Calculated properties

crystal, symmetry, case, theory, remark, result
phosphorus at the coincidence-site-lattice interface between copper (111) and tantalum-terminated rock-salt TaN(111), -, "solute coverage 1 atom per 0.72 nm², 13:9 coincidence cell, 13.9° rotation, TaN strained -2.3% and -2.3%", r2SCAN meta-GGA, "not checked against measurements; an idealized interface, with no sites tried inside the TaN; the partner has distorted; the conductor would break within itself first", "free-surface segregation energy in copper, solute on the Cu fracture surface, referenced to a bulk substitutional site (negative if bound) -1.00 eV"
ceria (ceric oxide), "Fm-3m, #225", "O vacancy defect (v(O)), N↑ − N↓ equivalent to 0 μB at q = +2 and 1 μB at q = +1", HISS, such values missed their lab check, "E_rel (q = +2, from the q = +1 geometry) 1.00 eV; Huang–Rhys factor S for relaxation in charge state +2 from the geometry of charge state +1 17; effective vibrational energy ħΩ of the charge +2 state along the +2/+1 configuration coordinate 58 meV; E_rel (q = +1, from the q = +2 geometry) 0.98 eV; Huang–Rhys factor S for relaxation in charge state +1 from the geometry of charge state +2 18; effective vibrational energy ħΩ of the charge +1 state along the +2/+1 configuration coordinate 54 meV"
2H-phase WSe2 (P63/mmc) with 1.56% Cl-for-Se substitution (dopant concentration 5.0×10²⁰ cm⁻³), -, "bulk layered structure, superlattice of neutral dopant atoms, dopant-free r2SCAN+rVV10 cell parameters", r²SCAN+rVV10, not checked against measurements, mean Δa/a_0 (free cell) -0.120 %; (c − c₀)/c₀ expected on cell optimisation -0.114 %; eigenstrain perpendicular to the c axis -0.123 %; Δa/a per unit doping concentration -2.38 Å^3; calculated energy gap change attributable purely to doping-induced lattice strain -0.004 eV
amorphous Ga-Zn-O with Ga:Zn = 1:5, -, "O atom (bonded to 1 Ga and 3 Zn; 3.36 Å from the defect) (the lower in shift of 2 such) at an O vacancy (charge +2; the missing O was bonded to 2 Ga and 1 Zn; nearest metals Ga at 1.9 Å, Zn at 2.2 Å, Zn at 3.3 Å, Zn at 3.5 Å and Zn at 3.5 Å)", r2SCAN meta-GGA, "not checked against measurements; a learned potential made the glass; includes a lasting rearrangement of the glass; without the cell's charged background, about 0.2 eV higher per unit of positive charge; with the core hole its sign may differ", "initial-state chemical shift of the O 1s binding energy from its mean in the defect-free film -0.10 eV; ΔE_B(O 1s, initial state) with respect to the same site in the defect-free cell -0.35 eV"
"AlN(0001), with three F for every four top Al atoms", -, "surface F atom (bonded to Al; level with the adsorbate-free surface's top heavy atom; one of 5 alike) beside intact adsorbed SiCl4, coverage 1.00 per nm²", HSE06 ΔSCF on r²SCAN+rVV10 geometries, "its lab check passed, but had no case like this; the slab has an unscreened polarization field; the slab's own field lowers the top's lines by roughly 0.55 eV against the substrate's; at best metastable, as a reacted form is lower; a bond of the surface opens", "F 1s core ionization energy (relative to the vacuum level of the surface with no adsorbate, calibrated using one experimental peak) 689.93 eV"
"threefold-coordinated Si atom with one dangling bond and three O neighbours, near the interface between SiO2 and Si0.75Ge0.25(110) strained to the Si lattice", -, "4.3 Å into the amorphous SiO2 from interface 2, total charge 0, reaction: Si-H + HCl → Si-Cl + H2", HISS + transition-state theory with a kT/h prefactor, one path at one site in one model; an end point may not be fully relaxed; not checked against measurements, "log10 k_−1 (k_−1 in s⁻¹, reverse step, ZPE-corrected) at 125 °C -21.1; log10 k_−1 (k_−1 in s⁻¹, reverse step, ZPE-corrected) at 400 °C -7.0"
monoclinic hafnium(IV) oxide, -, "Nb–Ca complex (Nb(Hf)–Ca(Hf)), charge 0, spin 1/2, about C1 symmetry, nucleus: Hf with 7 O at 2.04 to 2.22 Å, 2.21 Å from the atom with the most spin", r²SCAN on HSE06 geometries, this charge is never the stable one, net unpaired spin inside the atomic Voronoi polyhedron -0.012 electrons
"aqueous conversion of [Sn(C2H3O2)2(OH)2(H2O)2] (octahedral, singlet, ligand bound by 2 carboxyl O) to [Sn(C2H3O2)2(OH)2] (octahedral, singlet, ligand bound by 4 carboxyl O)", -, "balanced by liquid water; ligand, in any protonation state: acetate", ωB97M-V/SMD//B3LYP-D4 with 12 explicit outer waters and a learned potential's vibrations, not checked against measurements; unsure by about 10 kJ/mol, standard Gibbs energy change at 25 °C 46.0 kJ/mol
AlH2(C5H5)* → AlH2* + C5H5* over Al/Ru-terminated RuAl(110), -, -, RPBE//rev-vdW-DF2, "only an estimate, as no saddle converged; further bonds break past the saddle", apparent activation energy relative to the gas-phase reactant -1.95 eV
H migration at Ru(10-10) (toward the bulk), -, "inward hop of the weakest-bound H (10.1 nm⁻², 7/cell) from the most stable site at depth ≤2.15 Å to the most stable site at depth 2.15–4.3 Å, other adatoms remaining on the surface, no tunneling", BEEF-vdW + harmonic transition-state theory on rescaled rev-vdW-DF2 geometries and vibrations, not checked against measurements; the saddle leads to a state with another adatom moved, decimal logarithm of the rate constant k in reciprocal seconds at 200 °C 5.5; decimal logarithm of the rate constant k in reciprocal seconds at 300 °C 6.8; decimal logarithm of the rate constant k in reciprocal seconds at 400 °C 7.7
bare (100) surface of ZrN, -, "ordered monolayer of the phosphonic acid C12H27O3P (R-PO(OH)2 → RPO3H* + ½ H2, R = dodecyl), surface density 4.77 molecules per nm², 1 in each cell", BEEF-vdW on rev-vdW-DF2 geometries, this kind of calculation missed its lab check; such changes were mostly too negative, work function shift relative to the uncoated surface 0.26 eV
the gas-phase protolysis TaH(CH3O)4 + H2 → TaH2(CH3O)3 + CH3OH, -, -, ωB97M-V//ωB97X-D3(BJ), this method missed its lab check on activation energies; the saddle lies below the separated products, ΔH‡(298 K) relative to separated reactants on the singlet surface 120.7 kJ/mol
"p(2×2)-reconstructed Ge(100) slab (initially adsorbate-free, tilted dimers) with F added at a surface density of 15.6 nm⁻²", -, "recoil ejection of F from the surface, 6.694 eV F recoil perpendicular to and away from the surface, outermost site, 1 F–Ge surface bond, cell area 1.28 nm², 0 K, one run", r²SCAN molecular dynamics, -, PE gain (t = 6.74 fs) 1.20 eV; PE gain (t = 14.52 fs) 2.72 eV; PE gain (t = 23.94 fs) 3.69 eV; PE gain (t = 35.11 fs) 4.18 eV; PE gain (t = 47.77 fs) 4.50 eV; PE gain (t = 63.93 fs) 4.73 eV
orthorhombic Ru2Si, "Pnma, #62", "free-standing [010] nanowire (d = 0.79 nm), 15-atom Ru10Si5 repeat unit, axial transport at 300 K", RPBE on rescaled r²SCAN geometries, not checked against measurements; functionals differ widely on its moments; very sensitive to the Fermi level, G_ball 2.77 G₀; area-normalized ballistic conductance 0.431 ×10¹⁵ S/m²; ballistic conductance per unit area relative to bulk 0.584; σ/σ_bulk (same constant τ) 0.393; percentage of ballistic conductance carried by majority-spin electrons 60 %
the gas-phase dissociative ionization e⁻ + AlMe(NMe2)2 → AlMe(NMe2)⁺ + NMe2 + 2 e⁻, -, -, CCSD(T)//ωB97X-D3(BJ), not checked against measurements, thermochemical threshold at 0 K 10.25 eV
"HfO2, tetragonal, S.G. P42/nmc, cation sites 6.25% Ba and 12.5% Ta", -, "zero pressure, one Hf26Ta4Ba2O64 SQS", r²SCAN+rVV10, "this method missed its lab check; the tetragonal cell is distorted, and is tetragonal only on average", E − E_Pca2_1 21.0 meV per formula unit